Calculated properties

At the r2SCAN meta-GGA level, K2LiFeF6 (space group P-3m1) (remark: doubtful: it includes the strain energy of another functional's geometry) shows a formation energy of -2.9 eV per atom.